DFT results

Formula; Space group; Theory; Remark; Excess enthalpy over a mechanical mixture of Fd3̄m KPb₂ and Fd3̄m KP₂ [meV atom⁻¹]
KPbP; Imma; PET-OMat-S (machine-learned potential); doubtful: the cell and its end members may not have kept one structure; 52.09